Simulation summary

Q: What does GGA-PBE give for ilmenite-type zinc metastannate(0001) in R-3 (d<sub>slab</sub> = 4.8 Å)?
A: The E<sub>vac</sub> − E<sub>CBM</sub> is 4.3 eV.

Q: What does GGA-PBE give for the (11-20) surface of B2NP in R3m (8.7 Å film)?
A: The E<sub>vac</sub> − E<sub>CBM</sub> is 4.6 eV.

Q: What does GGA-PBEsol give for the (010) surface of Pb4SnSe5 in R-3m (4.3 Å film)?
A: The E<sub>vac</sub> − E<sub>CBM</sub> is 3.3 eV.

Task: estimate the GGA-PBEsol result for Pb<sub>2</sub>SSe(1 1 0) in P4mm (d<sub>slab</sub> = 18.4 Å).
Answer: E<sub>vac</sub> − E<sub>CBM</sub> 3.7 eV